First-principles data

ordered Sn0.25Ge0.75O2 [No. 12] | PBEsol | calculated energy band gap: 1.54 eV